At the DFT (r2SCAN) level, tetragonal Co2GaAl in P4/mmm, no. 123 shows an elastic-constant Debye temperature TD of 547.9 K.
According to LDA+SOC, tetragonal TaCuAl2 in P4/mmm, no. 123 has a density of states N(E) averaged over approximately EF ± 0.2 eV of 0.263 states/eV per atom and an average vF of 6.198 10⁵ m/s.